First-principles data

O-deficient, Be-doped monoclinic ZrO2 (P21/c), 3.12% of cation sites holding Be and 1.56% of O sites empty for charge neutrality, clamped to the polar phase's (001) plane at 0% biaxial strain, in its own lowest orientation, one quasi-random Zr31BeO63 cell / HSE06 on r2SCAN+rVV10 geometries (remark: not checked against measurements) / computed band gap (counting any defect levels) 5.14 eV
cubic diamond (C), O on a lattice site (OC), in its lowest form at each charge / HSE06 (remark: the spin is unsure) / relaxation volume (charge 0) 4.2 Å³ / slope of the formation energy with tensile biaxial strain in the (001) plane (charge 0, minimum over orientations) -274 meV/% / slope of the formation energy with tensile biaxial strain in the (001) plane (charge 0, maximum over orientations) -99 meV/% / slope of the formation energy with tensile strain under uniaxial stress along [110] (charge 0, minimum over orientations) -155 meV/% / slope of the formation energy with tensile strain under uniaxial stress along [110] (charge 0, maximum over orientations) 57 meV/%
ScAl7N8 (Cm), Fe on Sc's site, an ordered alloy / DD-RSH-CAM (remark: less sure for a partly filled d or f shell; a charge may not be stable; this method missed its lab check) / transition level above valence band (+2/+1) 0.13 eV / transition level below conduction band (+2/+1) 5.89 eV
gas-phase dissociative ionization e⁻ + AcOEt → CH3C(O)OCH2 + CH3⁺ + 2 e⁻, parent molecule: ethyl acetate / B2GP-PLYP-D3(BJ)//ωB97X-D3(BJ) (remark: this method's mean absolute error is over its lab check's limit; a structure keeps a stray imaginary mode) / thermochemical threshold energy at 0 K 13.47 eV
t-Hf0.5Zr0.5O2 (001) slab in vacuum (P42/nmc, 2 cation layers), indexed on a 3.6 × 3.6 × 5.2 Å cell, Hf and Zr in alternate planes, in-plane lattice relaxed, with areas as cut, bare, held to its symmetry / r2SCAN+rVV10 (remark: not checked against measurements; keeps its phase only while its symmetry is held) / mean bond length in cation layer 1 (counted from the surface, mean of both faces) 2.049 Å
α-cristobalite SiO2(101) with a surface NH2 density of 4.9 nm⁻², band of the rock of CH3 bonded to Si (the 2nd highest in wavenumber of 3 such; 2 modes per cell) at the reacting site after the step N-H* + SiMe3(NMe2) → N-SiMe3* + HNMe2, 1.6 nm² cell / rev-vdW-DF2 (remark: such values missed their lab check in r2SCAN+rVV10; one of several forms of this termination; the product may have lower forms) / harmonic wavenumber (intensity-weighted mean) 760 cm-1
CH3N(C)CH3 adsorbed on Ru(0001) / rev-vdW-DF2 (remark: this method missed its lab check) / formation energy (against CH4(g), NH3(g) and H2(g)) 1.86 eV
MoC (No. 187), Cu diffusion by exchange with a vacancy, on C's site, paired with a vacancy of C / optB86b-vdW on r2SCAN geometries (remark: not checked against measurements) / solute-vacancy binding energy (positive if they attract) 0.31 eV